the (110) zinc blende TaC surface (film thickness 5.0 Å) was studied in DFT-LDA (remark: doubtful), where its N(E) within ~0.2 eV of EF equals 0.279 states/eV per atom.
NaCl-type LuBi was studied in GGA-PBE, where its N(E) within ~0.2 eV of EF equals 0.145 states/eV per atom.
Within r2SCAN meta-GGA, orthorhombic Hf2TaC3 in #71 is found to have a N(E) within ~0.2 eV of EF of 0.207 states/eV per atom.
the (001) monoclinic NiAl5 surface in #10 (film thickness 19.4 Å) was studied in r²SCAN+rVV10 (remark: doubtful: the cells may differ in a second way, such as a distortion that only some of them made, so their differences needn't come from the stated change), where its N(E) within ~0.2 eV of EF equals 0.376 states/eV per atom.
The (11-20) surface of hcp Hf in P63/mmc (9.6 Å film) was studied in optB88-vdW (remark: doubtful), where its N(E) within ~0.2 eV of EF equals 0.789 states/eV per atom.
Within rev-vdW-DF2, a sheet of 4H-NbSe2 in P-6m2 (4 layers) is found to have a N(E) within ~0.2 eV of EF of 0.875 states/eV per atom.
Within GGA-PBE, a free-standing 2D crystal of monoclinic ZrPtS2Te2 in #6 (1 monolayer) is found to have a N(E) within ~0.2 eV of EF of 0.324 states/eV per atom.
A (001) film of Ag (about 10 Å thick, with Ir for the outermost Ag) was studied in RPBE, where its N(E) within ~0.2 eV of EF equals 1.038 states/eV per atom, its near-EF spin polarization equals -51.29 % and its largest atomic spin magnetic moment equals 1.205 μ_B.
B1 HoS was studied in GGA-PBEsol, where its N(E) within ~0.2 eV of EF equals 8.094 states/eV per atom, its average Fermi velocity equals 0.324 10⁵ m/s, its near-EF spin polarization equals -97.23 % and its largest atomic spin magnetic moment equals 3.408 μ_B.
monoclinic ordered Zr0.5Ti0.5Si0.5Ge0.5 in #11 was studied in GGA-PBEsol, where its N(E) within ~0.2 eV of EF equals 0.362 states/eV per atom.
tetragonal IrRu2NiGe2 in #115 was studied in GGA-PBEsol, where its N(E) within ~0.2 eV of EF equals 1.285 states/eV per atom.
Measurements on FeI2 (P-3m1) find an ordered moment of 3.7 μB (CdI2 type, for Fe). CdI2-type FeI2 was studied in DFT-LDA, where its N(E) within ~0.2 eV of EF equals 1.263 states/eV per atom, its average Fermi velocity equals 0.858 10⁵ m/s, its near-EF spin polarization equals -97.79 % and its largest atomic spin magnetic moment equals 3.243 μ_B.
the (110) CsCl-type VMn surface (film thickness 11.9 Å) was studied in GGA-PBE (remark: doubtful), where its N(E) within ~0.2 eV of EF equals 0.776 states/eV per atom.
Within GGA-PBE, the (100) orthorhombic VNbO4 surface in #44 (film thickness 8.0 Å) (remark: doubtful) is found to have a N(E) within ~0.2 eV of EF of 0.200 states/eV per atom and a near-EF spin polarization of 99.99 %.
the (110) cubic CrCo2Si surface in #225 (film thickness 3.9 Å) was studied in GGA-PBEsol, where its N(E) within ~0.2 eV of EF equals 1.244 states/eV per atom, its near-EF spin polarization equals 46.55 % and its largest atomic spin magnetic moment equals 2.320 μ_B.
Within RPBE, hcp Ir in #194 is found to have a N(E) within ~0.2 eV of EF of 1.221 states/eV per atom and an average Fermi velocity of 5.127 10⁵ m/s.
the (010) orthorhombic Pt3Au2Ag surface in #38 (film thickness 4.2 Å) was studied in GGA-PBEsol, where its N(E) within ~0.2 eV of EF equals 1.223 states/eV per atom.
tetragonal Hf2Pd in #139 was studied in GGA-PBEsol (remark: doubtful: the run may have ended in a false, metastable or unconverged electronic or spin state), where its N(E) within ~0.2 eV of EF equals 1.611 states/eV per atom and its average Fermi velocity equals 2.516 10⁵ m/s.
Within r2SCAN meta-GGA, the (100) monoclinic ordered W0.5Mo0.5 surface in #12 (film thickness 13.3 Å) is found to have a N(E) within ~0.2 eV of EF of 0.607 states/eV per atom.
the (010) monoclinic VW2Si6 surface in #12 (film thickness 6.7 Å) was studied in r²SCAN+SOC, where its N(E) within ~0.2 eV of EF equals 0.803 states/eV per atom.
the (11-20) hexagonal Ce2NiSi3 surface in #187 (film thickness 8.1 Å) was studied in r2SCAN meta-GGA, where its N(E) within ~0.2 eV of EF equals 1.177 states/eV per atom.
the (100) orthorhombic MnAs surface in #62 (film thickness 5.4 Å) was studied in GGA-PBEsol, where its N(E) within ~0.2 eV of EF equals 0.672 states/eV per atom, its near-EF spin polarization equals -22.02 % and its largest atomic spin magnetic moment equals 2.990 μ_B.
Within GGA-PBE, a film, in (001) orientation, of NiSi (~11 Å thick, outermost Ni replaced by Co) is found to have a N(E) within ~0.2 eV of EF of 0.364 states/eV per atom.
Within GGA-PBE, the (110) monoclinic VMnB8 surface in #10 (film thickness 9.8 Å) (remark: doubtful) is found to have a N(E) within ~0.2 eV of EF of 0.275 states/eV per atom.
Within r2SCAN meta-GGA, monoclinic Zr4AgCu in #12 is found to have a N(E) within ~0.2 eV of EF of 0.595 states/eV per atom.
the (010) monoclinic ordered Zr0.25Ti0.75N surface in #12 (film thickness 7.7 Å) was studied in GGA-PBE, where its N(E) within ~0.2 eV of EF equals 0.543 states/eV per atom.
the (10-10) hexagonal TlSe surface in #194 (film thickness 17.9 Å) was studied in GGA-PBE, where its N(E) within ~0.2 eV of EF equals 0.484 states/eV per atom.
A film, in (100) orientation, of ZrAl3 (with a thickness of about 8 Å) was studied in r²SCAN+rVV10, where its N(E) within ~0.2 eV of EF equals 0.620 states/eV per atom.
Within GGA-PBE, the (110) tetragonal FeCoPtNi surface in #99 (film thickness 7.3 Å) is found to have a N(E) within ~0.2 eV of EF of 0.994 states/eV per atom, a near-EF spin polarization of -57.54 % and a largest atomic spin magnetic moment of 3.085 μ_B.
Within SCAN, the (010) monoclinic W3Ge2Si4 surface in #12 (film thickness 6.8 Å) is found to have a N(E) within ~0.2 eV of EF of 0.668 states/eV per atom.
the (110) orthorhombic BaFe2S3 surface in #63 (film thickness 6.6 Å) was studied in DFT-LDA (remark: doubtful), where its N(E) within ~0.2 eV of EF equals 0.820 states/eV per atom.
Li2MnCoAs2 in P-4m2 was studied in GGA-PBE (remark: doubtful), where its N(E) within ~0.2 eV of EF equals 0.599 states/eV per atom, its near-EF spin polarization equals -10.71 % and its largest atomic spin magnetic moment equals 2.386 μ_B.